Ti3PtS4Se2Te2 (P1)
functional: r2SCAN+D3(BJ)
volume: 21.9 Å³ per atom

Zn6S2TeSe3 (P1), uniaxial strain ε = -0.75% along [001]
functional: r²SCAN
energy relative to the unstrained cell: 0.334 meV/atom
uniaxial stress, positive in tension: -0.630 GPa

Rb2CdO2 (Ibam)
functional: r2SCANh
calculated band gap: 2.56 eV

AlIn2P3 (P6322)
functional: HSE
remark: doubtful: the cell and its end members may not have kept one structure
energy of mixing from AlP and InP in the P63/mmc structure: 78.75 meV/atom

fcc platinum, (111) in-plane biaxial strain of +0.75%
functional: MEAM (force field)
energy relative to the unstrained cell: 1.743 meV/atom
mean in-plane stress, positive in tension: 2.436 GPa

TiAu2 (I4/mmm), (100) in-plane biaxial strain of +1.2%
functional: r2SCAN+D3(BJ)
density of states within about 0.2 eV of the Fermi level: 0.448 states/eV per atom
mean Fermi velocity: 3.438 10⁵ m/s
spin polarisation near the Fermi level: 41.89 %
largest spin moment on one atom: 0.505 μB

RuRh4Al5 (P4/mmm)
functional: r²SCAN
resistivity at 300 K: 5.3 μΩ cm

RhCu2In (P4/mmm)
functional: HSE
density of states within about 0.2 eV of the Fermi level: 0.187 states/eV per atom
mean Fermi velocity: 7.944 10⁵ m/s
shear modulus (Hill average): 62.35 GPa
Young's modulus (Hill average): 163.6 GPa
elastic constant C11: 206.5 GPa
elastic constant C12: 146.3 GPa